First-principles data

amorphous InGaZnO4 cooled from the melt at 3 K/ps, Ga atom (bonded to 4 O; to 5 O without the defect; 3.74 Å from the defect) at an O vacancy holding one H (charge +1; as H on metal; the missing O was bonded to 2 Ga and 2 Zn; nearest metals Zn at 1.6 Å, Zn at 2.2 Å, Ga at 2.3 Å, Ga at 2.6 Å and Ga at 3.5 Å) / r2SCAN (remark: not checked against measurements; a learned potential made the glass; without the cell's charged background, about 0.2 eV higher per unit of positive charge; with the core hole its sign may differ) / initial-state Ga 1s binding-energy shift (relative to its element's mean in the defect-free film): -0.10 eV / initial-state Ga 1s binding-energy shift (relative to the same atom without the defect): -0.14 eV